DFT-PBEsol gives a sheet of NbMoS4 a near-Fermi-level density of states (DOS, window half-width ≈ 0.2 eV) of 0.480 states/eV per atom.
DFT-PBE predicts that RhPtAl2 [P4/mmm, no. 123] has a near-Fermi-level density of states (DOS, window half-width ≈ 0.2 eV) of 0.412 states/eV per atom, an average band velocity magnitude at EF of 6.019 10⁵ m/s, a single-crystal elastic constant C11 of 200.1 GPa, a single-crystal elastic constant C12 of 214.4 GPa, a single-crystal elastic constant C13 of 145.7 GPa and a single-crystal elastic constant C33 of 304.5 GPa.
DFT (LDA) predicts that GeSc2Se2Te2 [R3m, no. 160] (+3% biaxial strain parallel to (0001), zero out-of-plane strain) has a near-Fermi-level density of states (DOS, window half-width ≈ 0.2 eV) of 0.233 states/eV per atom.
WC gives PtGe [P213] a near-Fermi-level density of states (DOS, window half-width ≈ 0.2 eV) of 0.310 states/eV per atom.
DFT (r2SCAN) predicts that TaNbC2 [P-6m2, no. 187] has a near-Fermi-level density of states (DOS, window half-width ≈ 0.2 eV) of 0.815 states/eV per atom.
DFT-PBE predicts that Sn4BNS2 [P-3m1, no. 164] has a near-Fermi-level density of states (DOS, window half-width ≈ 0.2 eV) of 0.361 states/eV per atom.
WC predicts that ScNbB4 [P6/mmm] has a near-Fermi-level density of states (DOS, window half-width ≈ 0.2 eV) of 0.157 states/eV per atom, a Voigt–Reuss–Hill shear modulus of 244.4 GPa, a Young's modulus (Voigt–Reuss–Hill average) of 551.9 GPa, a single-crystal elastic constant C11 of 618.9 GPa, a single-crystal elastic constant C12 of 58.33 GPa and a single-crystal elastic constant C13 of 112.5 GPa.
r²SCAN+D4 predicts that AgCu2Ga [P4/mmm, no. 123] (+3% biaxial strain parallel to (001)) has a near-Fermi-level density of states (DOS, window half-width ≈ 0.2 eV) of 0.266 states/eV per atom and an average band velocity magnitude at EF of 10.96 10⁵ m/s.
DFT-PBE predicts that PtFe5 [Cmmm, no. 65] has a near-Fermi-level density of states (DOS, window half-width ≈ 0.2 eV) of 0.613 states/eV per atom, a spin polarization near EF of -48.10 % and a maximum local spin moment of 2.813 μ_B.
DFT-PBE predicts that Sb3AgSn [Cm, no. 8] has a near-Fermi-level density of states (DOS, window half-width ≈ 0.2 eV) of 0.531 states/eV per atom.
DFT-PBEsol gives Ag5CuSn2 [Pmm2, no. 25] (-4.5% axial strain along [100] at fixed cross-section) a near-Fermi-level density of states (DOS, window half-width ≈ 0.2 eV) of 0.282 states/eV per atom and a uniaxial stress (tension positive) of -8.121 GPa.
PW91 predicts that LiTiO2 [R-3m, no. 166] has a near-Fermi-level density of states (DOS, window half-width ≈ 0.2 eV) of 0.530 states/eV per atom and an average band velocity magnitude at EF of 2.881 10⁵ m/s.